Calculated properties

With r2SCAN+rVV10, we obtain for the perovskite phase of SrZrO$_{3}$ ((001) epilayer, +2% equibiaxial strain, Pnma) (remark: not checked against measurements) an avg. bond distance for Sr of 2.708 Å, a minimum first-shell bond length R$_{min}$ of Sr of 2.539 Å, an effective coordination number of Sr of 7.9, a largest deviation of Sr from its ideal lattice site of 0.16 Å, an avg. bond distance for Zr of 2.111 Å and a minimum first-shell bond length R$_{min}$ of Zr of 2.080 Å.
With r2SCAN+rVV10, we obtain for a SrTiO$_{3}$/LaAlO$_{3}$ superlattice (perovskite structure, (001) orientation) ((m, n) = (2, 2) cation layers, stress σ = 0, space group P4bm) (remark: not checked against measurements) an avg. bond distance for Sr of 2.704 Å, a minimum first-shell bond length R$_{min}$ of Sr of 2.561 Å, an effective coordination number of Sr of 11.1, a largest deviation of Sr from its ideal lattice site of 0.19 Å, an avg. bond distance for La of 2.655 Å and a minimum first-shell bond length R$_{min}$ of La of 2.510 Å.
With r2SCAN+rVV10, we obtain for perovskite SrTiO3 with 1 Bi for Sr and 1 Li for Sr in 8 formula units (lowest arrangement found, stress-free, space group P4mm) (remark: not checked against measurements) an avg. bond distance for Sr of 2.720 Å, a minimum first-shell bond length R$_{min}$ of Sr of 2.569 Å, an effective coordination number of Sr of 11.0, a largest deviation of Sr from its ideal lattice site of 0.29 Å, an avg. bond distance for Bi of 2.299 Å and a minimum first-shell bond length R$_{min}$ of Bi of 2.275 Å.
Calculations on a perovskite cell of 4 SrTiO$_{3}$ units with 1 of its titanium atoms replaced by germanium (fully optimized at 0 GPa, P4/m space group) with r2SCAN+rVV10 (remark: not checked against measurements) yield an avg. bond distance for Sr of 2.731 Å, a minimum first-shell bond length R$_{min}$ of Sr of 2.665 Å, an effective coordination number of Sr of 11.8, a largest deviation of Sr from its ideal lattice site of 0.02 Å, an avg. bond distance for Ge of 1.904 Å and a minimum first-shell bond length R$_{min}$ of Ge of 1.902 Å.
Calculations on a SrTiO$_{3}$/BaTiO$_{3}$ superlattice (perovskite structure, (111) orientation) (2 and 2 cation planes in turn, stress-free, space group Cm) with r2SCAN+rVV10 (remark: not checked against measurements) yield an avg. bond distance for Sr of 2.769 Å, a minimum first-shell bond length R$_{min}$ of Sr of 2.678 Å, an effective coordination number of Sr of 11.8, a largest deviation of Sr from its ideal lattice site of 0.11 Å, an avg. bond distance for Ba of 2.808 Å and a minimum first-shell bond length R$_{min}$ of Ba of 2.753 Å.
Calculations on Ruddlesden-Popper Sr2ZrO4 ((001) film at 0% biaxial strain, space group P42/ncm) with r2SCAN+rVV10 (remark: not checked against measurements) yield an avg. bond distance for Sr of 2.614 Å, a minimum first-shell bond length R$_{min}$ of Sr of 2.400 Å, an effective coordination number of Sr of 6.3, a largest deviation of Sr from its ideal lattice site of 0.14 Å, an avg. bond distance for Zr of 2.090 Å and a minimum first-shell bond length R$_{min}$ of Zr of 2.070 Å.
Calculations on the perovskite phase of SrSnO$_{3}$ ((001) epilayer, +1% equibiaxial strain, Pnma) with r2SCAN+rVV10 (remark: not checked against measurements) yield an avg. bond distance for Sr of 2.682 Å, a minimum first-shell bond length R$_{min}$ of Sr of 2.516 Å, an effective coordination number of Sr of 8.4, a largest deviation of Sr from its ideal lattice site of 0.15 Å, an avg. bond distance for Sn of 2.064 Å and a minimum first-shell bond length R$_{min}$ of Sn of 2.046 Å.
Calculations on SrHfO$_{3}$ in the perovskite structure with 1 Sc and 1 F substituting for Hf and O, respectively, per 8 f.u. (energetically preferred among sampled configurations, mechanically free, P1 structure) with r2SCAN+rVV10 (remark: not checked against measurements) yield an avg. bond distance for Sr of 2.679 Å, a minimum first-shell bond length R$_{min}$ of Sr of 2.499 Å, an effective coordination number of Sr of 8.1, a largest deviation of Sr from its ideal lattice site of 0.18 Å, an avg. bond distance for Hf of 2.076 Å and a minimum first-shell bond length R$_{min}$ of Hf of 1.961 Å.
Calculations on the Ruddlesden-Popper phase Sr$_{2}$TiO$_{4}$ ((001) film at +3% biaxial strain, space group Fmm2) with r2SCAN+rVV10 (remark: not checked against measurements; functionals give different space groups) yield an avg. bond distance for Sr of 2.673 Å, a minimum first-shell bond length R$_{min}$ of Sr of 2.441 Å, an effective coordination number of Sr of 8.2, a largest deviation of Sr from its ideal lattice site of 0.09 Å, an avg. bond distance for Ti of 1.968 Å and a minimum first-shell bond length R$_{min}$ of Ti of 1.916 Å.
Calculations on the 4-formula-unit perovskite SrTiO$_{3}$ cell containing 1 Ga and 1 Nb in place of Ti atoms (energetically preferred among sampled configurations, mechanically free, P4 structure) with r2SCAN+rVV10 (remark: not checked against measurements) yield an avg. bond distance for Sr of 2.723 Å, a minimum first-shell bond length R$_{min}$ of Sr of 2.630 Å, an effective coordination number of Sr of 10.9, a largest deviation of Sr from its ideal lattice site of 0.15 Å, an avg. bond distance for Nb of 1.978 Å and a minimum first-shell bond length R$_{min}$ of Nb of 1.954 Å.
With r2SCAN+rVV10, we obtain for SrTiO$_{3}$ (perovskite, 8 f.u.) with In-for-Ti substitution (×1) and interstitial H (×1) (energetically preferred among sampled configurations, mechanically free, P1 structure) (remark: not checked against measurements) an avg. bond distance for Sr of 2.713 Å, a minimum first-shell bond length R$_{min}$ of Sr of 2.501 Å, an effective coordination number of Sr of 10.4, a largest deviation of Sr from its ideal lattice site of 0.27 Å, an avg. bond distance for Ti of 1.939 Å and a minimum first-shell bond length R$_{min}$ of Ti of 1.841 Å.
Calculations on a perovskite cell of 8 SrTiO$_{3}$ units with 1 of its titanium atoms replaced by hafnium (stress-free, space group R3) with r2SCAN+rVV10 (remark: not checked against measurements) yield an avg. bond distance for Sr of 2.731 Å, a minimum first-shell bond length R$_{min}$ of Sr of 2.560 Å, an effective coordination number of Sr of 10.9, a largest deviation of Sr from its ideal lattice site of 0.11 Å, an avg. bond distance for Ti of 1.949 Å and a minimum first-shell bond length R$_{min}$ of Ti of 1.884 Å.